DFT results

orthorhombic Ir3 O8 W1 (Cmmm), neutral vacancy on the oxygen sublattice (VO) (site 1 of 3), 24-atom host supercell, chemical potentials taken from the elemental phases by r2SCAN+rVV10 (remark: doubtful: it includes the strain energy of another functional's geometry) => defect formation enthalpy ΔHf 3.96 eV
trigonal Co1 Ni1 Si6 Ti1 (P3m1), ruthenium-for-cobalt substitution (RuCo), 1 of 4 replaced by PBE => lattice parameter along the a axis 3.705 Å, cell length c 10.95 Å, average bond length at the dopant site (8 nearest neighbors) 2.408 Å, lattice volume change on a per-atom basis 1.563 %
Ti3O5 (Cmcm), (001) surface, 14.6 Å film by r2SCAN => electronic DOS in a window of about ±0.2 eV centered on the Fermi energy 0.453 states/eV per atom
L10 CoPt (P4/mmm), (110) surface, 9.4 Å film by CHGNet 0.3.0 (machine-learned potential) => E_surf 1.29 J m-2
monoclinic Al2 Au1 Cu1(100) surface (P2₁/m), t_film = 12.4 Å by PET-MAD-S 1.6 (machine-learned potential) => E_surf 1.25 J m-2
β-LiPb(110) surface, t_film = 12.6 Å by PBE+SOC (remark: doubtful) => electronic DOS in a window of about ±0.2 eV centered on the Fermi energy 0.346 states/eV per atom
m-ZrO₂(010) surface, t_film = 5.2 Å by PBE => calculated VBM–CBM gap 2.14 eV; vs observed: bulk ZrO2 (monoclinic, P21/c): band gap = 5.83 eV (direct)
orthorhombic Ir2 O8 Ru1 W1 (Cmmm), neutral native oxygen interstitial (Oᵢ), 24-atom simulation cell by revTPSS => electronic DOS in a window of about ±0.4 eV centered on the Fermi energy 0.390 states/eV per atom
GeSi2O6 (C2), Ga substituting for Ge, 1 in 4 by LDA (remark: doubtful: it includes the strain energy of another functional's geometry) => substitution energy 2.50 eV
MnP-type ZrTe(100) surface, t_film = 11.1 Å by MACE-MPA-0 (machine-learned potential) => E_surf 1.10 J m-2
cubic Mo1 Na4 O8 W1 (F4̄3m) by LAK => formation enthalpy -2.41 eV per atom
WMoSe4 (P-6m2), Fe substituting for Mo, under -1.6% of biaxial strain in the (0001) plane, 1 in 4 by PBE (remark: doubtful: it includes the strain energy of another functional's geometry) => substitution energy 2.27 eV
wurtzite ZnO(101̄0) surface (P6₃mc), t_film = 5.6 Å by PBE+D3(BJ)+U => calculated Eg^dir 1.841 eV; vs observed: bulk ZnO (P63mc): band gap = 3.4 eV (0 K)
B1 GaN(001) surface, t_film = 8.4 Å by PBEsol => average nearest-neighbor distance 2.087 Å, separation of the film's two opposite outermost atomic planes 6.351 Å, closest atom–atom distance 2.067 Å
tetragonal B1 C1 La1(100) surface (I4mm), t_film = 6.0 Å by LDA+SOC => E_vac − EF 3.68 eV
cubic ZrN(001) surface, t_film = 13.7 Å by PBEsol => E_vac − EF 2.35 eV; vs observed: ZrN (Fm-3m): work function = 3.9 eV